## Ga8P5As3 [P1], Sb substituting for As (site 3 of 3), 1 in 6
BEEF-vdW results
remark: doubtful: it includes the strain energy of another functional's geometry
substitution energy: 0.7 eV

## stannite CZGeSe, Sb substitutional on Ge (SbGe), substituted fraction x = 1/4
rVV10 results
remark: doubtful: it includes the strain energy of another functional's geometry
substitution energy: 0.7 eV

## ZB indium monoarsenide, Sr substitutional on In (SrIn), substituted fraction x = 1/16
N12 results
substitution energy: 0.4 eV

## Nb2VCN2 [Pm], P substituting for C (site 1 of 2), 1 in 4
HSE06 results
substitution energy: 0.4 eV

## Cl6CrNaRb2 [Fm-3m, #225], Ti substitutional on Cr (TiCr), substituted fraction x = 1/4
BEEF-vdW results
remark: doubtful: it includes the strain energy of another functional's geometry
substitution energy: -1.8 eV

## Zr2Pt2Se7Te [P3m1], Sc substituting for Zr (site 1 of 2), 1 in 6
LDA results
remark: doubtful: it includes the strain energy of another functional's geometry
substitution energy: -0.6 eV

## D022 TaAl3 [I4/mmm], Fe substituting for Al (site 1 of 2), 1 in 27
HSE06 results
substitution energy: 0.6 eV

## SiTe (silicon monotelluride) [R-3m, #166], Ni substitutional on Si (NiSi), substituted fraction x = 1/14
LDA results
substitution energy: 0.3 eV

## CdGe2O5 [P-1, #2], Cu substitutional on Cd (CuCd), substituted fraction x = 1/4
r²SCAN results
substitution energy: 1.9 eV

## AlAu2CuTe4 [I-42m, #121], Zn substitutional on Cu (ZnCu), substituted fraction x = 1/4
PBEsol results
substitution energy: -0.6 eV

## CoPSe (cobalt phosphoselenide) [Pca21, #29], As substitutional on P (AsP), substituted fraction x = 1/8
PBEsol results
substitution energy: 0.4 eV

## CuIrSc2 [Fm-3m, #225], W substitutional on Sc (WSc), substituted fraction x = 1/16
HSE06 results
remark: doubtful: it includes the strain energy of another functional's geometry
substitution energy: 2.5 eV

## Y4Ni2SnGe4 [P-1], As substituting for Ge (8-fold site), 1 in 12
SG4 results
remark: doubtful: it includes the strain energy of another functional's geometry
substitution energy: -0.4 eV

## S2Se8Zr5 [P-1, #2], As substitutional on S (AsS), substituted fraction x = 1/4
r²SCAN+D3(BJ) results
substitution energy: 2.7 eV

## D019 Ir3W, Pt substitutional on Ir (PtIr), substituted fraction x = 1/18
r²SCAN results
substitution energy: 0.4 eV

## Bi2CaHfO6 [R3, #146], Ge substitutional on Bi (GeBi) (site 2 of 2), substituted fraction x = 1/6
MACE-MPA-0 (machine-learned potential) results
substitution energy: 0.8 eV